Computed values

GeSb₂SeTe₃, 2D sheet, +1.5% biaxial strain in its plane by PBE (remark: doubtful: the gap is so narrow that the bands may be crossed or inverted) -> computed electronic band gap 0.12 eV
MnNbS4 in Amm2 by PBE -> computed electronic band gap 0.00 eV